Simulation summary

r2SCAN predicts that Ta₂VMo [P4/mmm] has an average Bader volume per Ta atom of 17.4 Å^3, an average Bader volume per V atom of 13.2 Å^3 and an average Bader volume per Mo atom of 17.9 Å^3.